First-principles data

FeTlSe$_2$ in C2/m (-1% uniaxial strain along [010]) was studied in r2SCAN (remark: not the ground state; doubtful), where its maximum first-shell Tl–neighbour separation r$_{max}$ equals 3.432 Å and its average Poisson strain equals 0.319 %.
Within HSE06, Ni$_3$Tl$_2$Se$_4$ in Fmmm is found to have a maximum first-shell Tl–neighbour separation r$_{max}$ of 3.912 Å.